DFT results

Q: What does HSE06 give for the Ta2Mo2C3(001) surface [C2/m] (film thickness 10.4 Å)?
A: The electronic DOS in a window of about ±0.2 eV centered on the Fermi energy is 0.245 states/eV per atom.

Task: estimate the PBEsol result for the (11-20) surface of NbInS2 [P-6m2] (8.2 Å film).
Answer: electronic DOS in a window of about ±0.2 eV centered on the Fermi energy 0.453 states/eV per atom

Task: estimate the HISS result for the LiTl(110) surface [Pm-3m] (film thickness 12.1 Å) (remark: doubtful).
Answer: electronic DOS in a window of about ±0.2 eV centered on the Fermi energy 0.311 states/eV per atom

Task: estimate the PBEsol result for the IrIn2O6(001) surface [Pnnm] (film thickness 8.7 Å).
Answer: electronic DOS in a window of about ±0.2 eV centered on the Fermi energy 0.536 states/eV per atom

Q: What does HSE06 give for the (001) surface of AgAl [P21/m] (13.3 Å film) (remark: doubtful)?
A: The electronic DOS in a window of about ±0.2 eV centered on the Fermi energy is 0.218 states/eV per atom.

Q: What does WC give for Ca2MgPd2 [Immm]?
A: The electronic DOS in a window of about ±0.2 eV centered on the Fermi energy is 0.424 states/eV per atom.

Task: estimate the r2SCAN result for Ca2Ag [I4/mmm].
Answer: electronic DOS in a window of about ±0.2 eV centered on the Fermi energy 0.853 states/eV per atom and avg. Fermi velocity vF 4.560 10⁵ m/s

Task: estimate the HISS result for SrLa2P [R3m].
Answer: electronic DOS in a window of about ±0.2 eV centered on the Fermi energy 1.153 states/eV per atom and avg. Fermi velocity vF 2.298 10⁵ m/s

Q: What does PBEsol give for the CaMgIn(001) surface [Pnma] (film thickness 13.1 Å)?
A: The electronic DOS in a window of about ±0.2 eV centered on the Fermi energy is 0.734 states/eV per atom.

Task: estimate the HSE06 result for the ScHf2N3(10-10) surface [P-3m1] (film thickness 8.2 Å).
Answer: electronic DOS in a window of about ±0.2 eV centered on the Fermi energy 0.287 states/eV per atom

Task: estimate the PBEsol result for the Ca4Rh2Zn3(100) surface [C2/m] (film thickness 14.5 Å) (remark: doubtful).
Answer: electronic DOS in a window of about ±0.2 eV centered on the Fermi energy 0.501 states/eV per atom

Q: What does vdW-DF-C09 give for the Ta2Pt(001) surface [I4/mmm] (film thickness 12.7 Å)?
A: The electronic DOS in a window of about ±0.2 eV centered on the Fermi energy is 1.091 states/eV per atom.